First-principles data

## sodium hydrogen selenide (NaHSe) (space group No. 160)
r2SCAN results
m*$_{DOS}$,e: 0.29 m_0
smallest principal value of the conduction-band effective mass tensor: 0.27 m_0
m*$_{e}$ along the heaviest axis: 0.34 m_0
vertical energy gap from the conduction band edge to the next band up: 3.65 eV
hole density-of-states effective mass: 5.32 m_0
m$_{h}$* along the lightest direction: 0.95 m_0

## CuZrTaS$_{5}$ (space group No. 36)
r²SCAN+rVV10 results
m*$_{DOS}$,e: 1.73 m_0
smallest principal value of the conduction-band effective mass tensor: 0.21 m_0
m*$_{e}$ along the heaviest axis: 10.4 m_0
vertical energy gap from the conduction band edge to the next band up: 0.06 eV
hole density-of-states effective mass: 0.84 m_0
m$_{h}$* along the lightest direction: 0.20 m_0

## K$_{2}$Ce(BO$_{3}$)$_{2}$ (space group No. 166)
r2SCAN results
m*$_{DOS}$,e: 30.78 m_0
vertical energy gap from the conduction band edge to the next band up: 0.23 eV
hole density-of-states effective mass: 3.01 m_0
m$_{h}$* along the lightest direction: 1.59 m_0
m$_{h}$* along the heaviest direction: 17.16 m_0
vertical energy spacing from the valence band edge to the next band below: 0.45 eV

## TlPb$_{2}$Ta$_{3}$O$_{10}$ (space group No. 63)
r2SCAN results
m*$_{DOS}$,e: 5.38 m_0
smallest principal value of the conduction-band effective mass tensor: 0.42 m_0
vertical energy gap from the conduction band edge to the next band up: 0.02 eV
hole density-of-states effective mass: 1.40 m_0
m$_{h}$* along the lightest direction: 0.38 m_0
vertical energy spacing from the valence band edge to the next band below: 0.89 eV

## AgNbS$_{2}$ (space group No. 194)
r²SCAN+rVV10 results
m*$_{DOS}$,e: 1.71 m_0
smallest principal value of the conduction-band effective mass tensor: 0.28 m_0
m*$_{e}$ along the heaviest axis: 0.58 m_0
vertical energy gap from the conduction band edge to the next band up: 1.13 eV
hole density-of-states effective mass: 2.08 m_0
m$_{h}$* along the lightest direction: 0.79 m_0

## HfNbHS$_{4}$ (space group No. 194)
r²SCAN+D4 results
m*$_{DOS}$,e: 2.95 m_0
minimum energy separation to the next conduction band for states near the CBM: 0.00 eV
smallest principal value of the conduction-band effective mass tensor: 0.35 m_0
vertical energy gap from the conduction band edge to the next band up: 0.01 eV
hole density-of-states effective mass: 1.59 m_0
smallest energy separation to the next band among states near the valence band maximum: 0.00 eV

## KAgY2S4 (space group R-3m)
r2SCAN results
m*$_{DOS}$,e: 2.129 m_0
smallest principal value of the conduction-band effective mass tensor: 0.667 m_0
m*$_{e}$ along the heaviest axis: 1.948 m_0
vertical energy gap from the conduction band edge to the next band up: 0.30 eV
hole density-of-states effective mass: 3.397 m_0
m$_{h}$* along the lightest direction: 1.33 m_0

## Cd3Se2Br2 (space group P-4m2)
r²SCAN+rVV10 results
m*$_{DOS}$,e: 0.19 m_0
smallest principal value of the conduction-band effective mass tensor: 0.18 m_0
m*$_{e}$ along the heaviest axis: 0.23 m_0
vertical energy gap from the conduction band edge to the next band up: 2.01 eV
hole density-of-states effective mass: 2.30 m_0
m$_{h}$* along the lightest direction: 0.77 m_0

## ullmannite-type IrSbSe (space group P213)
r2SCAN results
m*$_{DOS}$,e: 5.43 m_0
smallest principal value of the conduction-band effective mass tensor: 1.14 m_0
m*$_{e}$ along the heaviest axis: 1.14 m_0
vertical energy gap from the conduction band edge to the next band up: 0.08 eV
hole density-of-states effective mass: 2.45 m_0
m$_{h}$* along the lightest direction: 0.45 m_0

## GaGeS (space group No. 166)
r²SCAN+rVV10 results
m*$_{DOS}$,e: 0.16 m_0
smallest principal value of the conduction-band effective mass tensor: 0.17 m_0
m*$_{e}$ along the heaviest axis: 0.18 m_0
vertical energy gap from the conduction band edge to the next band up: 1.06 eV
hole density-of-states effective mass: 1.61 m_0
m$_{h}$* along the lightest direction: 0.26 m_0

## LiGe2Cl3 (space group P-3m1)
r²SCAN+D4 results
m*$_{DOS}$,e: 0.32 m_0
minimum energy separation to the next conduction band for states near the CBM: 0.00 eV
smallest principal value of the conduction-band effective mass tensor: 0.05 m_0
vertical energy gap from the conduction band edge to the next band up: 0.00 eV
hole density-of-states effective mass: 1.51 m_0
smallest energy separation to the next band among states near the valence band maximum: 0.00 eV

## CaGeAsBr3 (space group P3m1)
r²SCAN+rVV10 results
m*$_{DOS}$,e: 0.35 m_0
smallest principal value of the conduction-band effective mass tensor: 0.10 m_0
m*$_{e}$ along the heaviest axis: 16.86 m_0
vertical energy gap from the conduction band edge to the next band up: 2.85 eV
hole density-of-states effective mass: 2.25 m_0
m$_{h}$* along the lightest direction: 0.56 m_0

## TlBiS2 (space group P63/mmc)
r²SCAN+rVV10 results
m*$_{DOS}$,e: 0.43 m_0
smallest principal value of the conduction-band effective mass tensor: 0.19 m_0
m*$_{e}$ along the heaviest axis: 0.23 m_0
vertical energy gap from the conduction band edge to the next band up: 1.16 eV
hole density-of-states effective mass: 0.24 m_0
m$_{h}$* along the lightest direction: 0.24 m_0

## KTaO3 (space group Pm-3m)
r²SCAN+rVV10 results
m*$_{DOS}$,e: 1.753 m_0
smallest principal value of the conduction-band effective mass tensor: 0.45 m_0
m*$_{e}$ along the heaviest axis: 0.45 m_0
vertical energy gap from the conduction band edge to the next band up: 0.00 eV
hole density-of-states effective mass: 7.512 m_0
m$_{h}$* along the lightest direction: 1.995 m_0
measured: electron mass 0.5 m_e (density-of-states, degenerate n-type, Schottky barrier tunnelling)

## CuPt$_{2}$S$_{4}$ (space group No. 10)
r2SCAN results
m*$_{DOS}$,e: 0.337 m_0
smallest principal value of the conduction-band effective mass tensor: 0.258 m_0
m*$_{e}$ along the heaviest axis: 0.50 m_0
vertical energy gap from the conduction band edge to the next band up: 1.49 eV
hole density-of-states effective mass: 0.972 m_0
m$_{h}$* along the lightest direction: 0.377 m_0

## CdGa2I8 (space group P-3)
r2SCAN results
m*$_{DOS}$,e: 0.28 m_0
smallest principal value of the conduction-band effective mass tensor: 0.28 m_0
m*$_{e}$ along the heaviest axis: 0.30 m_0
vertical energy gap from the conduction band edge to the next band up: 0.95 eV
hole density-of-states effective mass: 5.47 m_0
m$_{h}$* along the lightest direction: 3.21 m_0